{"compound": "orthorhombic RaAuAmSe3", "space_group": "Cmcm, orthorhombic", "method": "r²SCAN+rVV10", "average Bader charge of Ra [e]": 1.49, "average Bader charge of Au [e]": -0.20, "average Bader charge of Am [e]": 1.62, "average Bader charge of Se [e]": -0.97}
{"compound": "hexagonal Mg4RhIrSn2", "space_group": "P-6m2, hexagonal", "method": "r²SCAN", "average Bader charge of Mg [e]": 1.53, "average Bader charge of Rh [e]": -2.57, "average Bader charge of Ir [e]": -3.05, "average Bader charge of Sn [e]": -0.26}
{"compound": "Rb3NdAc2S6", "space_group": "C2/m", "method": "r²SCAN+rVV10", "average Bader charge of Rb [e]": 0.80, "average Bader charge of Nd [e]": 1.97, "average Bader charge of Ac [e]": 2.06, "average Bader charge of S [e]": -1.42}
{"compound": "orthorhombic MgIrPdGa", "space_group": "Pmmm, orthorhombic", "method": "r²SCAN", "average Bader charge of Mg [e]": 1.62, "average Bader charge of Ir [e]": -1.37, "average Bader charge of Pd [e]": -0.85, "average Bader charge of Ga [e]": 0.60}
{"compound": "tetragonal AgZn2AlTe4", "space_group": "I-42m, tetragonal", "method": "r²SCAN+rVV10", "average Bader charge of Ag [e]": 0.13, "average Bader charge of Zn [e]": 0.61, "average Bader charge of Al [e]": 2.00, "average Bader charge of Te [e]": -0.84}
{"compound": "triclinic C18H28N2Si2", "space_group": "P-1, triclinic", "method": "r²SCAN+rVV10", "average Bader charge of N [e]": -1.30, "average Bader charge of H [e]": 0.03, "average Bader charge of Si [e]": 2.92, "average Bader charge of C [e]": -0.23}
{"compound": "monoclinic PtAu2Zn8", "space_group": "C2/m, monoclinic", "method": "r²SCAN", "average Bader charge of Pt [e]": -1.15, "average Bader charge of Au [e]": -0.91, "average Bader charge of Zn [e]": 0.37}
{"compound": "Ho3Ru2Ge3", "space_group": "Cmcm", "method": "r²SCAN", "average Bader charge of Ho [e]": 1.54, "average Bader charge of Ru [e]": -1.01, "average Bader charge of Ge [e]": -0.86}